DFT results

tetragonal YMn2Ga2C (space group P4/mmm, tetragonal), -3% uniaxial strain along [100], other dimensions held by DFT (LDA) -> calculated bandgap energy 0.00 eV
CaMgO2 (space group P4/nmm) by AM05 -> average volume per atom 12.7 Å³/atom